[rev-vdW-DF2] clean Si(111)-2×2 with adatoms, band of the antisymmetric Ge-H stretch of GeH3 bonded to Si (2 modes per cell) at the reacting site after the step GeH4(g) → GeH3* + H* (at an adatom and the nearest rest atom (bare Si and bare Si)), A_cell = 1.5 nm² (remark: the product may have lower forms): ⟨d⟩ of the stretching bonds = 1.542 angstrom
[r2SCAN+rVV10] α-cristobalite SiO2(101) with 4.9 single silanols per nm², band of the O-H stretch of OH bonded to Hf and Si (one mode per cell) at the reacting site before the step Hf-O-H* + SiH3(NiPr2) → Hf-O-SiH3* + HNiPr2 (earlier: HfCl4 binds at O-H and loses Cl as HCl, then H2O replaces the grafted group's Cl with OH, releasing HCl (three times)), 1.6 nm² cell: ⟨d⟩ of the stretching bonds = 0.969 angstrom, Cartesian harmonic force constant k coupling the two atoms along their bond = 46.2 eV/Å²
[DFT-PBEsol] NH2/NH-terminated amorphous Si3N4 (4.3 NH2/nm², 4.3 NH/nm²), band of the N-H stretch of weakly hydrogen-bonded NH bonded to two Si (one mode per cell), A_cell = 1.2 nm² (remark: one small patch, and a learned potential made the glass): ⟨d⟩ of the stretching bonds = 1.028 angstrom